Simulation summary

When monoclinic Ca₆SeTe₂S₃ [No. 5] is calculated with PBEsol+D3(BJ) (remark: doubtful: it includes the strain energy of another functional's geometry), the energy of mixing from Ca6SeTe5 and Ca6SeS5 in the C2/m structure is 45.52 meV/atom.